First-principles data

Q: What does PBEsol give for the Mo (bcc) grain boundary (Σ3, twist, (110) plane) with C solute (one impurity atom per 0.84 nm²) (remark: the same calculation in r2SCAN missed its lab check)?
A: The segregation energy from an interstitial site in bulk Mo (negative if bound) (most stable site) is -1.25 eV.